DFT results

compound & case & theory & remark & result \\
\hline
amorphous HfO₂ film surface with an areal OH density of 6.7/nm² & reaction O-H* + HfCp(NMe2)3 → O-Hf(C5H5)(NMe2)2* + HNMe2 (HfCp(NMe2)3 = (cyclopentadienyl)tris(dimethylamido)hafnium) at a full inhibitor layer of CF3COOH (bound by CF3COOH + OH* → C2O2F3* + H2O; 4.2 per nm²), in-plane cell area 1.19 nm², pressure of the gas 10 Pa & transition-state theory on rev-vdW-DF2//r2SCAN+rVV10 & not checked against measurements; a surface atom is drawn up, over an unknown barrier; an unconfirmed saddle; one patch of a glass that a learned potential made; with estimated vibrations & log10 of the reverse rate constant in s⁻¹ (250 °C) 5.9 \\
clean TiN(100) surface & reaction C4H9S* + H2 → BuSH + H* at a full inhibitor layer of butanethiol (bound by BuSH → C4H9S* + ½ H2; 5.6 per nm²), in-plane cell area 1.78 nm², pressure of the gas 10 Pa & transition-state theory on r2SCAN+rVV10 & this method missed its lab check on layers' densities and losses; a higher saddle may lie on the way; an unconfirmed saddle; with estimated vibrations & log10 of the reverse rate constant in s⁻¹ (250 °C) 12.8; log10 of the reaction probability per collision (250 °C) -9.6 \\
bare W(110) & reaction HfCl4 → HfCl3* + Cl* at a full inhibitor layer of 1,3-dimethylimidazol-2-ylidene (bound by IMe → C5H7N2* + ½ H2; 3.4 per nm²), less one molecule per cell,, 1.48 nm² cell, gas at 10 Pa & transition-state theory on r2SCAN+rVV10 & not checked against measurements; with estimated vibrations & log10 of the reverse rate constant in s⁻¹ (250 °C) 11.0; log10 of the reaction probability per collision (250 °C) 0.0 \\
amorphous Al₂O₃ film surface with an areal OH density of 7.2/nm² & reaction O-H* + MoCl5 → O-MoCl4* + HCl at a full inhibitor layer of acetylacetone (enol) (bound by Hacac + OH* → C5H7O2* + H2O; 3.6 per nm²), in-plane cell area 1.11 nm², pressure of the gas 10 Pa & transition-state theory on r2SCAN+rVV10 & not checked against measurements; a surface atom is drawn up, over an unknown barrier; an unconfirmed saddle; one patch of a glass that a learned potential made; the slab has a lower form; with estimated vibrations & log10 of the reverse rate constant in s⁻¹ (400 °C) 1.9; log10 of the reaction probability per collision (400 °C) -14.9 \\
clean Mo(110) surface & reaction MoCl5 → MoCl4* + Cl* at a full inhibitor layer of butanal (bound by butanal → C4H7O* + ½ H2; 5.9 per nm²), less one molecule per cell,, in-plane cell area 1.54 nm², pressure of the gas 10 Pa & transition-state theory on r2SCAN+rVV10 & not checked against measurements; each molecule is taken to wait as the bound ion; from a constrained structure, not a true saddle; other bonds change too; the inhibitors move aside, over an unknown barrier; the top may be a constrained point on the way into the layer; with estimated vibrations & log10 of the reverse rate constant in s⁻¹ (400 °C) -0.7 \\
bare Ru(0001) & reaction Ta(NMe2)5 → C10H29N5Ta* + H* (by C-H scission; Ta(NMe2)5 = pentakis(dimethylamido)tantalum) at a full inhibitor layer of aniline (bound by aniline → C6H6N* + ½ H2; 1.9 per nm²), 1.57 nm² cell, gas at 10 Pa & transition-state theory on rev-vdW-DF2//r2SCAN+rVV10 & not checked against measurements; a product has no bond to the surface, and might desorb; with estimated vibrations & log10 of the reverse rate constant in s⁻¹ (250 °C) 11.4 \\
amorphous SiO2 with 4.1 OH per nm² & reaction O-H* + Hf(MeCp)2Me2 → O-Hf(MeCp)2Me* + CH4 (Hf(MeCp)2Me2 = dimethylbis(methylcyclopentadienyl)hafnium) at a full inhibitor layer of (dimethylamino)trimethylsilane (bound by SiMe3(NMe2) + H* → SiC3H9* + C2H7N; 2.8 per nm²), 1.45 nm² cell, gas at 10 Pa & transition-state theory on optB88-vdW//r2SCAN+rVV10 & not checked against measurements; a spectator ligand has slipped on or left its metal; from a constrained structure, not a true saddle; one patch of a glass that a learned potential made; the slab has a lower form; with estimated vibrations & log10 of the reverse rate constant in s⁻¹ (250 °C) 2.6 \\
a-Si₃N₄ with 4.3 NH₂/nm² and 4.3 NH/nm² & reaction N-H* + Hf(NEtMe)4 → N-Hf(NEtMe)3* + HNEtMe (Hf(NEtMe)4 = tetrakis(ethylmethylamido)hafnium) at a full inhibitor layer of acetic acid (bound by AcOH + NH2* → C2H3O2* + NH3; 4.3 per nm²), less one molecule per cell,, in-plane cell area 1.16 nm², pressure of the gas 10 Pa & transition-state theory on HSE06-D3(BJ)//r2SCAN+rVV10 & not checked against measurements; its edge-sharing tetrahedra may be unusually reactive; one patch of a glass that a learned potential made; the slab has a lower form; with estimated vibrations & log10 of the reverse rate constant in s⁻¹ (250 °C) 12.5; log10 of the reaction probability per collision (250 °C) -11.8 \\